Calculated properties

When the model's only Hf atom bonded to three N and three O in the amorphous HfO2 in a stack of HfO<sub>2</sub> on (0001) GaN is calculated with PBEsol on HSE06 geometries (remark: atoms' shifts narrowly missed their lab check; one small model of the interface; the frozen core made Hf's shifts 21% too large in test molecules), the initial-state Hf 4f binding-energy shift (relative to the mean line inside the amorphous HfO2) is -0.11 eV. We ran PBEsol on r²SCAN geometries on the model's only Hf atom bonded to nine O in the amorphous HfO2 in a stack of amorphous HfO2 between TaN(001) electrodes (remark: atoms' shifts narrowly missed their lab check; one small model of the interface; the shift's zero is unsure by a few tenths of an eV; the frozen core made Hf's shifts 21% too large in test molecules) and found that its initial-state Hf 4f binding-energy shift (relative to the mean line 3 to 5.5 Å from the metal in the amorphous HfO2) is 0.21 eV.